At the MACE-MPA-0 (machine-learned potential) level, CdZnSn2O6 in R3 shows an elastic constant C44 of 17.73 GPa.

At the PET-OMat-S (machine-learned potential) level, Fe₂PtPd in I4/mmm, No. 139 shows an elastic constant C44 of 105.0 GPa, a Poisson's ratio (Hill average) of 0.283, a longitudinal speed of sound in a polycrystal of 4.734 km/s, a transverse speed of sound in a polycrystal of 2.605 km/s and an elastic Debye temperature of 359.6 K.

According to DFT-PBEsol, Al3NP2 in P3m1 has an elastic constant C44 of 41.87 GPa, a Poisson's ratio (Hill average) of 0.301, a Vickers hardness (empirical estimate) of 7.109 GPa, a longitudinal speed of sound in a polycrystal of 8.001 km/s, a transverse speed of sound in a polycrystal of 4.272 km/s and an elastic Debye temperature of 554.4 K.

At the PET-OMat-S (machine-learned potential) level, Sn₄SeTe₃ in P4/mmm, No. 123 shows an elastic constant C44 of 9.85 GPa, a Poisson's ratio (Hill average) of 0.278, a longitudinal speed of sound in a polycrystal of 3.269 km/s, a transverse speed of sound in a polycrystal of 1.812 km/s and an elastic Debye temperature of 189.9 K.